Q: What does LAK ΔSCF on r²SCAN geometries give for an O atom (bonded to 1 Si at 1.64 Å and 2 Mo at 2.15 to 2.16 Å; 1.6 Å into the amorphous SiO2 from the electrode's outer plane) in a stack of Mo(110)/a-SiO$_{2}$/Mo(110) MIM structure with 1.8 added oxygen atoms per nm² (remark: atoms' shifts narrowly missed their lab check; one small model of the interface; the stack has a lower, rebuilt form; the oxide's binding energies are probably too high)?
A: The core-level O 1s binding energy (from the Fermi level, calibrated to one measured line) is 531.08 eV.

Task: estimate the r²SCAN+rVV10 result for anatase-type TiO$_{2}$ with Ti-site co-doping by 1 Y and 1 V per 8 formula units (configuration: lowest energy found, stress: zero, space group: Cm, axes: ideal anatase with a ≤ b) (remark: not checked against measurements; functionals give different space groups).
Answer: lattice constant a 3.695 Å, lattice constant b 3.828 Å, lattice constant c 10.224 Å and volume per formula unit 36.16 Å³

Q: What does DFT (r2SCAN) give for an O atom (bonded to 2 In and 2 Zn; 3.11 Å from the defect) at an O vacancy (charge 0; the missing O was bonded to 2 In and 2 Zn; nearest metals Zn at 1.8 Å, In at 1.9 Å, Zn at 2.2 Å, In at 2.5 Å and In at 2.9 Å) in amorphous mixed oxide of indium, gallium and zinc in the atomic proportions 2:1:2 (remark: such values missed their lab check; a learned potential made the glass; it may ionize in a larger cell)?
A: The quadrupole coupling C_Q of ¹⁷O is -2.26 MHz and the field-gradient asymmetry η is 0.88.

Q: What does hybrid DFT (HSE06) give for Zn substituting for Al in ordered In$_{0.125}$Al$_{0.875}$N (Cm) (ordered alloy, 4-fold N-coordinated 4b site, mean host bond length 1.90 Å, pure-element chemical potentials) (remark: not checked against measurements)?
A: The formation energy with Fermi level in mid gap is 3.39 eV, the most stable charge with Fermi level in mid gap is -1 e, the formation energy with Fermi level at valence band top (charge 0) is 4.78 eV and the formation energy with Fermi level at valence band top (charge -1) is 5.67 eV.

Q: What does harmonic transition-state theory on RPBE//rev-vdW-DF2 give for CH$_{3}$CH$_{2}$CHC* → CH$_{3}$CHCHC* + H* on W(110)?
A: The log10 of the forward rate constant in s⁻¹ (200 °C) is 9.8, the log10 of the forward rate constant in s⁻¹ (300 °C) is 10.4, the log10 of the forward rate constant in s⁻¹ (400 °C) is 10.8 and the log10 of the backward rate constant in s⁻¹ (300 °C, per site at unit coverages) is 6.8.

Task: estimate the ωB97X-D3(BJ) result for gaseous TiCl(NH2) (name: amidochlorotitanium).
Answer: Hirshfeld charge on the Ti atom 0.47 e, Hirshfeld charge on the Cl atom -0.28 e, Hirshfeld charge on the amido ligand -0.19 e, Hirshfeld spin population on the Ti atom 1.96, Hirshfeld spin population on the Cl atom 0.02 and Hirshfeld spin population on the amido ligand 0.02

Task: estimate the RPBE//r²SCAN+rVV10 result for the ligand transfer F* + Hhfac → hfac* + HF, which hands hfac to a top Mg atom (originally bonded to 5 F) on (110) facet of MgF$_{2}$ (lateral cell area of 1.58 nm²) (remark: r2SCAN+rVV10 missed its lab check on barriers; a lower path may exist; the product has a lower form; the products lie above the transition state; the saddle covers only part of the step).
Answer: overall barrier (largest rise from any state to a later one, desorption included) 1.30 eV

Q: What does LAK on r²SCAN geometries give for an O vacancy holding one H (charge 0; as H on metal; the missing O was bonded to 2 In and 2 Zn; nearest metals In at 2.1 Å, Zn at 2.4 Å, In at 2.4 Å, Zn at 2.6 Å and Ga at 4.1 Å) in InGaZnO$_{4}$ (amorphous, low density, 5.24 g/cm³) (remark: not checked against measurements; a learned potential made the glass; this form is never the stable one in HSE06)?
A: The standard deviation of the whole ESR pattern from In, Ga and H hyperfine splittings is 559.1 mT, the standard deviation of the whole ESR pattern from In, Ga and H hyperfine splittings (without the nucleus that adds most) is 90.6 mT and the participation ratio of the spin (as a share of a cell of about 170 atoms) is 0.038.

Q: What does DD-r²SCAN give for Sc substituting for Ga complexed with a N vacancy in GaN (spin-polarized, total moment 0 μB at charge state +3 and 1 μB at charge state +2, not the lowest-energy structure but a metastable one at charge state +3) (remark: the pair isn't bound at some charges; such values missed their lab check)?
A: The emission width at 0 K (electron capture at charge +3) is 0.38 eV.

Q: What does HSE06 on r²SCAN geometries give for an O atom (bonded to 4 Zn; 2.95 Å from the defect) at interstitial H (charge -1; as H on metal; nearest metals Zn at 1.7 Å, Zn at 2.0 Å, Zn at 2.2 Å, Zn at 3.0 Å and Ga at 3.2 Å) in Ga-Zn-O in the amorphous phase (Ga:Zn at. ratio 1:5) (remark: such values missed their lab check; a learned potential made the glass; usually not the lowest form at this charge)?
A: The quadrupole coupling C_Q of ¹⁷O is 2.47 MHz.

Q: What does ωB97X-D3(BJ) give for gaseous WO(CH3O)Cl3?
A: The dipole moment is 3.78 D.

Q: What does ωB97M-V/SMD//B3LYP-D4 give for the aqueous cleavage of the Si-Ge bond of SiH(GeH3)(OH)-GeH3 (a cluster model of SiGe) by F⁻ (3 further explicit waters, etchant at 1 mol/L, associative path) (remark: this method missed its lab check; ωB97M-V's barriers for Ge and SiGe are far above those from measured etch rates)?
A: The Gibbs energy barrier at 25 °C (largest rise from the reactants or any minimum reached first) is 37.3 kJ/mol, the log10 of the Eyring rate per bond in s⁻¹ (25 °C, 1 mol/L of etchant) is 6.3 and the log10 of the second-order Eyring rate constant per bond in L mol⁻¹ s⁻¹ (25 °C, dilute limit) is 6.3.

Q: What does DFT-PBEsol give for diffusion of Mn along the coincidence interface between Cu(111) and N-terminated TiN(111) (4:3 surface unit cells, twist angle 30°, in-plane strain in TiN of -2.4% and -2.4%) (remark: the same calculation in r2SCAN missed its lab check; an idealized interface)?
A: The segregation energy from its most stable site in bulk Cu (negative if bound) is -0.79 eV.

Task: estimate the r²SCAN+rVV10 result for a surface Ru atom (bonded to H, 6 Al and 4 Ru; level with the adsorbate-free surface's top heavy atom; one of 2 alike) beside reacted HI (split into I (on Ru) and H (on Ru)) on clean RuAl(110) surface (adsorption density 1.00 nm⁻²) (remark: other products may be lower).
Answer: bond length Ru-H 1.82 Å, shortest bond length Ru-Al 2.57 Å, longest bond length Ru-Al 2.60 Å, shortest bond length Ru-Ru 2.95 Å and longest bond length Ru-Ru 3.01 Å

Q: What does RPBE//rev-vdW-DF2 give for the reaction BH3* → BH2* + H* on Ru(10-15)?
A: The activation barrier from the adsorbed reactant is 0.06 eV and the energy of the transition state relative to the gas-phase reactant is -2.20 eV.

Q: What does r²SCAN ΔSCF give for substitutional S complexed with substitutional Sb in Si (charge +1, atom: Sb with 3 Si at 2.55 Å and 1 S at 3.23 Å, part of the defect) (remark: such values missed their lab check, which had only other elements; one k-point can split like atoms by about 0.3 eV)?
A: The core-level Sb 3d binding-energy shift (relative to Sb on Si's site at charge +1) is -0.96 eV, the initial-state part of the Sb 3d shift (relative to Sb on Si's site at charge +1) is -0.98 eV and the final-state (screening) part of the Sb 3d shift (relative to Sb on Si's site at charge +1) is 0.02 eV.

Q: What does optB88-vdW//rev-vdW-DF2 give for the reaction Al(CH3)Cl* → AlCl* + CH3* on Co(0001) (remark: the same calculation in rev-vdW-DF2 missed its lab check; no saddle, as the path falls straight to the products)?
A: The energy of the proposed path's top above the adsorbed reactant is 0.31 eV.

Task: estimate the r²SCAN-D4/SMD//B3LYP-D4 with no outer waters result for the reaction [Ga(H$_{2}$O)$_{6}$]³⁺ + NCS⁻ ⇌ [Ga(NCS)(H$_{2}$O)$_{5}$]²⁺ + H$_{2}$O in aqueous solution (ligand, in any protonation state: thiocyanate) (remark: the same calculation in ωB97M-V/SMD missed its lab check; the method's mean absolute error on like measurements is 8.8 log units).
Answer: log10 of the binding constant at 25 °C 10.3

Q: What does LAK on r²SCAN geometries give for an In atom (bonded to 5 O; 3.64 Å from the defect) at interstitial H (charge -1; as H on metal; nearest metals In at 1.8 Å, Ga at 2.3 Å, Ga at 2.7 Å, Zn at 2.8 Å and Zn at 3.0 Å) in amorphous In-Ga-Zn oxide (In:Ga:Zn = 4:2:3) (remark: such values missed their lab check, which had only other elements; a learned potential made the glass; usually not the lowest form at this charge)?
A: The quadrupole coupling C_Q of ¹¹⁵In is 345 MHz.

Q: What does DFT-PBEsol give for tetragonal (P42/nmc) Hf0.5Zr0.5O2 with Dy on 6.25% of the cation sites and compensating vacancies on 1.56% of the O sites (stress-free, one quasi-random Hf15Zr15Dy2O63 cell) (remark: not checked against measurements)?
A: The mean optical permittivity is 5.33.

Q: What does LAK + Boltzmann transport with a constant mean free path give for Pd$_{2}$YGe (Pnma) (structure relaxed with r2SCAN, axes chosen so that a > b > c) (remark: the same calculation in r2SCAN missed its lab check; so anisotropic that a polycrystal's value can lie far from the mean)?
A: The ordinary weak-field Hall coefficient at 295 K (negative if electron-like) (field along a) is -1.83 ×10⁻¹⁰ m³/C, the ordinary weak-field Hall coefficient at 295 K (negative if electron-like) (field along b) is 5.15 ×10⁻¹⁰ m³/C, the ordinary weak-field Hall coefficient at 295 K (negative if electron-like) (field along c) is -10.6 ×10⁻¹⁰ m³/C and the ordinary weak-field Hall coefficient at 295 K (negative if electron-like) (averaged over directions) is -2.42 ×10⁻¹⁰ m³/C.

Task: estimate the r²SCAN on r²SCAN+rVV10 geometries result for a free-standing (001) film of 6 cation layers cut from polar orthorhombic (Pca21) Hf0.5Zr0.5O2 (polar axis c, Hf and Zr in alternate planes, with 1 × (OH⁻ added on the positive face and H⁺ added on the negative face) per 26 Å² cell) (remark: not checked against measurements; sensitive to the arrangement of H).
Answer: vacuum level at the polarization's positive face minus that at its negative face 0.13 eV

Task: estimate the LC-ωPBE-D3(BJ)/SMD//B3LYP-D4 result for the aqueous cleavage of the Si-N bond of Si(NH2)2F-NHSiH3 (a cluster model of silicon nitride) by HF2⁻ (2 further explicit waters, etchant at 1 mol/L, associative path) (remark: this method missed its lab check).
Answer: Gibbs energy of the reactant complex relative to the separated reactants (25 °C) 23.7 kJ/mol, Gibbs energy of the first transition state relative to the separated reactants (Si-F forms, 25 °C) 50.7 kJ/mol, Gibbs energy of the first intermediate relative to the separated reactants (adduct, 25 °C) 12.5 kJ/mol, Gibbs energy of the second transition state relative to the separated reactants (2 H transfers, 25 °C) 12.4 kJ/mol, Gibbs energy of the second intermediate relative to the separated reactants (adduct, 25 °C) -27.3 kJ/mol and Gibbs energy of the third transition state relative to the separated reactants (Si-F forms, 25 °C) 34.5 kJ/mol

Task: estimate the CCSD(T)//ωB97X-D3(BJ) result for the electron-induced loss of a singly charged chlorine cation from gas-phase CoH$_{2}$Cl leaving neutral CoH$_{2}$ and 2 free electrons (remark: not checked against measurements; a large triples correction; a ground state's spin is unsure; a species has a lower, rearranged form).
Answer: thermochemical threshold energy at 0 K 15.51 eV